DFT results

| Compound | Space group | Case | Functional | Density of electronic states g(E) within roughly 0.2 eV on either side of the Fermi level [states/eV per atom] |
|---|---|---|---|---|
| ruthenia | No. 136 | (100)-oriented surface, film 8.9 angstroms in thickness | DFT-PBEsol | 0.550 |